First-principles data

1. Ca₁₁La₇Os₂ in Amm2: DFT-r2SCAN volume 40 Å^3/atom
2. SbBrCl₈ in C2: r2SCAN+D4 volume 29 Å^3/atom